Ta5W2Fe6 (R-3m) was studied in DFT (r2SCAN), where its formation energy equals -0.04 eV/atom. Within r²SCAN+U, Co₈(AsPO₇)(P₂O₇)₃ (P1) is found to have a formation energy of -2.04 eV/atom.